Calculated properties

* monoclinic hafnia (No. 14), O self-interstitial adjacent to Hf-site W, charge +1, spin 1/2, about C1 symmetry, nucleus: Hf with 8 O at 2.05 to 2.36 Å, 2.11 Å from the atom with the most spin: HSE06 (remark: this charge is never the stable one; the isotropic part lacks core polarization) isotropic ¹⁷⁷Hf hyperfine coupling a -27.3 MHz, axial ¹⁷⁷Hf hyperfine coupling b (A∥ = a + 2b) -0.62 MHz